harmonic transition-state theory on rev-vdW-DF2 run on elementary step W(C2H4)Cl4* + * → WCl4* + C2H4* on W(110) (remark: this method missed its lab check on barriers) finished: log10(k_1/s⁻¹), forward step, T = 200 °C = 6.1, log10(k_1/s⁻¹), forward step, T = 300 °C = 7.3, log10(k_1/s⁻¹), forward step, T = 400 °C = 8.2, log10 of the reverse rate constant in s⁻¹ at 300 °C, per site at unit coverages = 3.4
harmonic transition-state theory on RPBE//rev-vdW-DF2 run on surface decomposition of Ti(C2H5)(CH3)Cl2* to Ti(C2H4)(CH3)Cl2* + H* on the Al termination of Al3Ti(110) (remark: further bonds break past the saddle) finished: log10(k_1/s⁻¹), forward step, T = 200 °C = 3.6, log10(k_1/s⁻¹), forward step, T = 300 °C = 5.3, log10(k_1/s⁻¹), forward step, T = 400 °C = 6.5, log10 of the reverse rate constant in s⁻¹ at 300 °C, per site at unit coverages = 9.0
harmonic transition-state theory on RPBE//rev-vdW-DF2 run on AlCl3* → AlCl2* + Cl* on Al/Co-terminated CoAl(110) (remark: it probably has a faster way to split; DFT didn't follow the whole path) finished: log10(k_1/s⁻¹), forward step, T = 200 °C = 7.2, log10(k_1/s⁻¹), forward step, T = 300 °C = 8.1, log10(k_1/s⁻¹), forward step, T = 400 °C = 8.8, log10 of the reverse rate constant in s⁻¹ at 300 °C, per site at unit coverages = 5.8, log10 of the probability of reaction per surface impingement from the gas at 300 °C = -0.3
harmonic transition-state theory on r2SCAN+rVV10//rev-vdW-DF2 run on SiN(CH3)2* dissociation to N(CH3)2* + Si* at the Si-terminated NbSi2(10-12) surface (remark: the same calculation in rev-vdW-DF2 missed its lab check on barriers; a lower path, on which other bonds change too, may exist) finished: log10(k_1/s⁻¹), forward step, T = 200 °C = 2.1, log10(k_1/s⁻¹), forward step, T = 300 °C = 3.8, log10(k_1/s⁻¹), forward step, T = 400 °C = 5.0, log10 of the reverse rate constant in s⁻¹ at 300 °C, per site at unit coverages = 4.2
harmonic transition-state theory on optB88-vdW//rev-vdW-DF2 run on SiH4* dissociation to SiH3* and H* on Mo/Si-terminated t-MoSi2(110) (remark: the same calculation in rev-vdW-DF2 missed its lab check on barriers) finished: log10(k_1/s⁻¹), forward step, T = 200 °C = 12.8, log10(k_1/s⁻¹), forward step, T = 300 °C = 12.9, log10(k_1/s⁻¹), forward step, T = 400 °C = 12.9, log10 of the reverse rate constant in s⁻¹ at 300 °C, per site at unit coverages = 12.3, log10 of the probability of reaction per surface impingement from the gas at 300 °C = 0.0
harmonic transition-state theory on rev-vdW-DF2 run on the reaction AlH3(N(CH3)3)* → AlH3* + N(CH3)3* on Al-terminated θ-CuAl2(001) precovered with 2.2 dmap per nm², 1.83 nm² cell, dmap: 1-dimethylamino-2-propoxide (remark: this method missed its lab check on clean surfaces' barriers; the surface itself rearranges; no saddle, and the path may rise further; may be too fast, as any rise to the separated fragments isn't counted) finished: log10(k_1/s⁻¹), forward step, T = 200 °C = 12.2, log10(k_1/s⁻¹), forward step, T = 300 °C = 12.5, log10(k_1/s⁻¹), forward step, T = 400 °C = 12.8, decadic logarithm of the reactive sticking coefficient at 300 °C in the absence of blocking by the layer = 0.0
harmonic transition-state theory on optB88-vdW//rev-vdW-DF2 run on reaction MoCpN(CO)2* → MoCp(CO)2* + N* on Mo(110) (remark: the same calculation in rev-vdW-DF2 missed its lab check on barriers; the saddle has no imaginary mode on a rigid slab) finished: log10(k_1/s⁻¹), forward step, T = 200 °C = 4.1, log10(k_1/s⁻¹), forward step, T = 300 °C = 5.7, log10(k_1/s⁻¹), forward step, T = 400 °C = 6.9, log10 of the reverse rate constant in s⁻¹ at 300 °C, per site at unit coverages = 6.9
harmonic transition-state theory on rev-vdW-DF2 run on the reaction CHCHCHC* → CHCHC* + CH* on Rh(111) (remark: this method missed its lab check on barriers) finished: log10(k_1/s⁻¹), forward step, T = 200 °C = 3.6, log10(k_1/s⁻¹), forward step, T = 300 °C = 5.3, log10(k_1/s⁻¹), forward step, T = 400 °C = 6.5, log10 of the reverse rate constant in s⁻¹ at 300 °C, per site at unit coverages = 4.7